DFT results

Task: estimate the r2SCAN meta-GGA result for CaLa2N (R-3m, No. 166) (NSP calculation).
Answer: calculated density 4.56 g/cm3, atomization energy per atom 4.41 eV/atom and DOS at the Fermi level 1.125 per eV per atom